Task: estimate the HSE result for C on the O site (CO) in ordered Hf<sub>0.5</sub>Zr<sub>0.5</sub>O<sub>2</sub> (Pc, monoclinic) (on the O sublattice with 1 Hf and 2 Zr neighbours, average bond length 2.11 Å, total magnetization 0 μB for q = 0 and 1 μB for q = -1, in a metastable structure at q = -1) (remark: one charge is never the lowest (negative U)).
Answer: ΔQ in the one-dimensional configuration coordinate diagram (0/-1) 5.62 amu^½ Å and largest shift in atomic position between the relaxed 0 and -1 charge states 0.65 Å